DFT results

DFT (r2SCAN) run on N2SmTh in No. 166 finished: density = 10.15 g/cm³, energy above competing phases = 4 meV/atom, states at Fermi level = 0.28 per eV per atom
DFT (r2SCAN) run on Sc3InO in Pm-3m finished: density = 5.06 g/cm³, energy above competing phases = -25 meV/atom, cohesive energy = 5.08 eV/atom, states at Fermi level = 0.65 per eV per atom
DFT (r2SCAN) run on PdSe2 in Pnnm finished: density = 7.03 g/cm³, energy above competing phases = 51 meV/atom, cohesive energy = 3.33 eV/atom, states at Fermi level = 0.58 per eV per atom [measured: PdSe2 (distorted pyrite-type orthorhombic, Pbca): density = 6.77 g/cm³]
r2SCAN+rVV10 run on CeCl2F6 in No. 121 finished: density = 3.91 g/cm³, energy above competing phases = 129 meV/atom, cohesive energy = 3.71 eV/atom
r2SCAN+rVV10 run on MoRb2Se4 in No. 62 finished: density = 4.17 g/cm³, energy above competing phases = 12 meV/atom, cohesive energy = 3.61 eV/atom
DFT (r2SCAN) run on Al2Ga3Sc in No. 164 finished: density = 5.11 g/cm³, energy above competing phases = 17 meV/atom, cohesive energy = 3.61 eV/atom, states at Fermi level = 0.37 per eV per atom
optB86b-vdW run on ThNI in P4/nmm finished: density = 7.98 g/cm³, energy above competing phases = -338 meV/atom
r2SCAN+rVV10 run on Ca2NNa in No. 166 finished: density = 1.82 g/cm³, energy above competing phases = 16 meV/atom, cohesive energy = 3.27 eV/atom, states at Fermi level = 0.31 per eV per atom